## Ce2N2Se (space group P-3m1), (11-20) surface, 5.8 Å film
TASK results
electron affinity: 2.6 eV

## BaMg$_{2}$O$_{3}$(100) surface (space group Immm, orthorhombic), 5.3 Å thick
GGA-PBEsol results
electron affinity: 2.1 eV